Calculated properties

Formula, Symmetry, Case, Theory, Shear modulus [GPa], Young's modulus [GPa]
GdCl3, R-3c, -, r2SCAN, 12.5, 30
half-Heusler RuTaSb, -, -, r2SCAN, 78, 206
Tl3SbS3, "R3m, #160", -, r2SCAN, 8, 21
Rb2SiTeO6, "P-31c, #163", -, r²SCAN+rVV10, 49, 122
Sn2Ir2Ba, "I4/mmm, #139", nonmagnetic calculation, r2SCAN, 44, 111
NbScEuB6, "P6mm, #183", -, r2SCAN, 179.6, 410
HgTlCl3, "Pnma, #62", -, r²SCAN+rVV10, 9, 23
barium tin tetrafluoride, "P4/mmm, #123", -, r2SCAN, 22, 61
potassium nickel(IV) periodate, "P312, #149", -, r²SCAN+rVV10, 35, 90
Bi2Au2AgK3, "C2/m, #12", -, r²SCAN+rVV10, 12, 30.7
NiLa, "Cmcm, #63", -, r2SCAN, 13, 36
inverse trirutile WCr2O6, "P42/mnm, #136", -, PBE, 105, 269